formula & case & theory & remark & result \\
\hline
amorphous InGaZnO_x (In/Ga/Zn molar ratio 1/4/1) & O atom (bonded to 2 Ga and 1 Zn; 2.93 Å from the defect) at interstitial H (charge -1; as H on metal; nearest metals In at 1.7 Å, Ga at 2.6 Å, In at 2.7 Å, Ga at 2.8 Å and Zn at 2.8 Å) & r2SCAN & such values missed their lab check; a learned potential made the glass; usually not the lowest form at this charge & ¹⁷O quadrupolar coupling constant C_Q 6.09 MHz; η (EFG) 0.53 \\
amorphous InGaZnO_x (In/Ga/Zn molar ratio 3/1/1) & O atom (bonded to 3 In; to 4 In without the defect; 3.81 Å from the defect) at interstitial H (charge +1; as a hydroxyl; nearest metals In at 2.3 Å, In at 2.6 Å, In at 2.7 Å, In at 2.9 Å and In at 3.3 Å) & r2SCAN & such values missed their lab check; a learned potential made the glass; includes a lasting rearrangement of the glass & ¹⁷O quadrupolar coupling constant C_Q 3.89 MHz; η (EFG) 0.58 \\
amorphous In-Zn mixed oxide with a molar In-to-Zn ratio of 1:3 & O atom (bonded to 1 In and 3 Zn; 3.42 Å from the defect) at interstitial H (charge -1; as a hydroxyl; nearest metals In at 2.5 Å, Zn at 2.5 Å, Zn at 2.6 Å, Zn at 2.6 Å and Zn at 2.7 Å) & r2SCAN & such values missed their lab check; a learned potential made the glass; it may ionize in a larger cell; metals trap two of the electrons, and in HSE06 such forms are almost never as stable as charge +1; includes a lasting rearrangement of the glass; the sign means little, as η is near 1 & ¹⁷O quadrupolar coupling constant C_Q -2.65 MHz; η (EFG) 0.98 \\
amorphous InGaZnO_x (In/Ga/Zn molar ratio 1/2/1) & O atom (bonded to 2 In, 1 Ga and 1 Zn; 4.00 Å from the defect) at an O vacancy (charge 0; the missing O was bonded to 2 Ga and 1 Zn; nearest metals Zn at 1.6 Å, Ga at 1.7 Å, Ga at 2.3 Å, Ga at 2.8 Å and Zn at 3.7 Å) & HSE06 on r2SCAN geometries & such values missed their lab check; a learned potential made the glass & ¹⁷O quadrupolar coupling constant C_Q 2.36 MHz \\